cubic Fe₂TaSi (Fm3̄m)
functional: r2SCAN meta-GGA
highest magnetic moment on any atom: 1.34 μB
saturation magnetization: 0.00 T
abs((N_↑ − N_↓)/(N_↑ + N_↓)) at EF: 0.0 %
E(lowest non-FM order) − E(FM): -92.7 meV per magnetic atom

orthorhombic ScVO₃ (Pnma)
functional: DFT (PBE)
highest magnetic moment on any atom: 1.44 μB
saturation magnetization: 0.45 T
abs((N_↑ − N_↓)/(N_↑ + N_↓)) at EF: 100 %
E(lowest non-FM order) − E(FM): 13 meV per magnetic atom